First-principles data

[DFT-PBEsol] interstitial C impurity at the asymmetric Σ75 grain boundary (3 -4 0)/(2 -11 10) of bcc Mo, misorientation angle 52.2°, site no. 87 of 140 in order of increasing energy from a machine-learning potential, 0.67 solutes per nm² (remark: not checked against measurements): binding energy relative to the solute's most stable bulk Mo site, negative when bound = -0.64 eV